1. TaMo2O6 (P4_2/mnm): r2SCAN+rVV10 crystal density 7.55 g/cc, E_compound − E_competing phases 58 meV per atom, energy of cohesion 6.58 eV/atom